Calculated properties

When the reaction O-InMe(dmp)* + H2O → O-In(OH)(dmp)* + CH4 (co-reactant's ligand exchange; following O-H* + InMe2(dmp) → O-InMe(dmp)* + CH4; the grafted In is bonded to one O and one OH of the surface; dmp = 3-dimethylaminopropyl) on hydroxylated wurtzite ZnO(0001), OH_br density = 5.6 nm⁻² (br = bridging) (1.08 nm² cell) is calculated with ωB97M-V//r²SCAN+rVV10 (remark: not checked against measurements; other bonds change too; the polar slab has an unscreened field; the reference surface relaxed to a lower form), the E_rxn (separated products vs. separated reactants) is -0.47 eV, the energy change from separated reactants to products still adsorbed on the surface is -0.61 eV and the ΔE_des of the gaseous product is 0.14 eV.